Simulation summary

[LDA] W₃MoSO₇ in Pm (remark: doubtful: it includes the strain energy of another functional's geometry): W₃MoS₈–W₃MoO₈ mixing energy (Pmm2 endmembers as reference) = 29.44 meV per atom